DFT results

Calculations on the reaction MoHCp(CO)3* → MoH(CO)3* + (Cp)* on Mo(110) precovered with 1.7 (Cp) per nm² (surface cell area 1.75 nm²) with optB88-vdW//rev-vdW-DF2 (remark: the same calculation in rev-vdW-DF2 missed its lab check on clean surfaces' barriers; only an estimate, as no saddle converged) yield an energy of the transition state relative to the gas-phase reactant of -2.62 eV.

Calculations on the reaction Ir(MeCp)(cod)* → Ir(cyclo[CCH2CH2CHCHCH2CH2CH])(MeCp)* + H* on Ir(111) precovered with 7.4 O per nm² (1.61 nm² cell, cod: 1,5-cyclooctadiene) with RPBE//rev-vdW-DF2 (remark: any barrier to entering the layer is left out) yield an energy of the transition state relative to the gas-phase reactant of 2.13 eV.

Calculations on the reaction CH3CH2I* → CH3CHI* + H* on Rh(111) precovered with 1.9 (Cp) per nm² (1.57 nm² cell) with optB88-vdW//rev-vdW-DF2 (remark: the same calculation in rev-vdW-DF2 missed its lab check on clean surfaces' barriers; any barrier to entering the layer is left out; only an estimate, as no saddle converged; a reactant or product has no intact minimum; further bonds break past the saddle) yield an energy of the transition state relative to the gas-phase reactant of -0.70 eV.

With r²SCAN+rVV10//rev-vdW-DF2, we obtain for adsorbed Ru(acac)2(CO)<sub>2</sub> → adsorbed Ru(acac)(CO)<sub>2</sub> + adsorbed acac on Ru(0001) pre-covered by Si at 12.6 nm⁻² (1.59 nm² cell, acac: acetylacetonate) (remark: the same calculation in rev-vdW-DF2 missed its lab check on clean surfaces' barriers; the layer has a lower arrangement that the search missed; the search may have missed a lower arrangement of the layer; the path may rise further; only an estimate, as no saddle converged) an energy of the transition state relative to the gas-phase reactant of -0.57 eV.